Crystal	Space group	Case	Theory	Remark	Result
bare monoclinic HfO2(001)	-	ordered monolayer of the carboxylic acid C12H22O2 (R-COOH → RCOO* + H*, R = undec-10-enyl, H* on a surface anion)	rev-vdW-DF2	this kind of calculation missed its lab check; at one density or more, includes a rearrangement of the surface	packing density with the lowest energy per molecule (out of 2.53 and 3.79) 2.53 molecules/nm²
CH3C(O)CHCCH2* on Al/Ru-terminated RuAl(110)	-	-	r²SCAN+rVV10//rev-vdW-DF2	the same calculation in rev-vdW-DF2 missed its lab check; the slab's lower magnetic state isn't used	adsorption energy (negative if bound) -3.69 eV; formation energy (against CH4(g), H2O(g) and H2(g)) 4.42 eV
reactant-side complex (gas-phase protolysis, In(CH3)F2 + HF → InF3 + CH4)	-	spin multiplicity 1	ωB97M-V//ωB97X-D3(BJ)	not checked against measurements	enthalpy at 298 K relative to the separated reactants -60.9 kJ/mol
MoCl* → Mo* + Cl* on Si-terminated Mo3Si(110) with 5.9 Si/nm² preadsorbed	-	1.35 nm² surface supercell	optB88-vdW//rev-vdW-DF2	the same calculation in rev-vdW-DF2 missed its lab check on clean surfaces' barriers; the surface itself rearranges; the products may have a lower form, or attract; the top lies below the separated reactants or products	reverse activation barrier from the separately adsorbed products -0.04 eV
magnesia (MgO)	Fm-3m, No. 225	Al incorporated on the Mg sublattice adjacent to a vacant Mg site (AlMg–VMg), charge 0, spin 1/2, about Cs symmetry, nucleus: Mg with 6 O at 2.04 to 2.14 Å, 2.14 Å from the atom with the most spin, mean of 2 alike	DD-PBE0 on HSE06 geometries	HSE06, which gave the structure, may spread the hole too far; its structure isn't quite that of the measured centre; the isotropic part lacks core polarization	isotropic ²⁵Mg hyperfine coupling a 1.99 MHz; axial ²⁵Mg hyperfine coupling b (A∥ = a + 2b) -0.25 MHz
reaction Co(iPr-amd)2* → Co(CH3CH(CH2)NC(CH3)NCH(CH3)CH3)(iPr-amd)* + H* on Co/Si-terminated CoSi(100) precovered with 3.8 I per nm²	-	1.56 nm² cell, iPr-amd: N,N'-diisopropylacetamidinate	rev-vdW-DF2	this method missed its lab check on clean surfaces' barriers; the barrier may be too high, as the path starts above the reactants' lowest state; the search may have missed a lower arrangement of the layer; the clean surface was searched harder than the layer; it binds differently on the clean surface	energy of the transition state less that on the clean surface, both relative to the gas 2.78 eV
atomic N adsorbed on hydroxylated α-Al2O3(0001), with 5.1 terminal OH and 5.1 bridging OH per nm²	-	adsorbate density 0.73 nm^-2	rev-vdW-DF2//r²SCAN+rVV10	not checked against measurements; at best metastable, as a reacted form is lower in r2SCAN+rVV10	adsorption energy (negative if bound) -0.14 eV; adsorption energy (against half a free N2 molecule) 5.02 eV
hydroxylated α-cristobalite SiO2(101) (single silanols, 4.9 OH/nm²)	-	C atom (in C5H5Ni; bonded to H, 2 C and Ni; one of 5 alike) of the adsorbed product of the step O-H* + NiCp2 → O-Ni(C5H5)* + CpH, 0.61 nm⁻² coverage	r²SCAN on r²SCAN+rVV10 geometries	the product may have lower forms	Bader charge of C (ground state) -0.17 e; Bader charge of C (with the core hole, counting its charge) -1.22 e; adsorbate's gain of Bader electrons with the core hole (which overstates the charge transfer) 0.16; range of the initial-state C 1s shifts over the like atoms (highest less lowest) 0.14 eV